crystal; space group; system; theory; remark; result
α-cristobalite SiO2(101) slab with single (Q3) silanols at a coverage of 4.9 nm⁻²; -; "O atom (in C4H12NO3Si; bonded to O and C; accepting an H bond from O) of the adsorbed product of the step O-SiH2(NEt2)* + O3 → O-SiH2(NEtCHMe-OOOH)* (earlier: SiH2(NEt2)2 binds at O-H and loses NEt2 as HNEt2), adsorbate coverage of 0.61 per nm²"; r2SCAN ΔSCF on r2SCAN+rVV10 geometries; "not checked against measurements; the product may have lower forms; less sure, as electrons probably drifted into a level that the hole pulls down"; "O 1s BE shift (reference: O attached to O in O3 vapor) -2.71 eV; screening contribution to the O 1s binding energy shift vs. O bonded to O in gaseous O3 -1.98 eV"
monoclinic ZrO2; P21/c; Al on Zr's site next to N on O's site, charge +1, spin 1/2, on the O site with 3 Zr at a mean 2.09 Å, about C1 symmetry, nucleus: Zr with 6 O at 2.03 to 2.30 Å and 1 N at 2.24 Å, 2.24 Å from the atom with the most spin; HSE; "this charge is never the stable one; the isotropic part is numerically unsure by about 3 MHz; the isotropic part lacks core polarization"; isotropic component of the ⁹¹Zr hyperfine tensor 7.87 MHz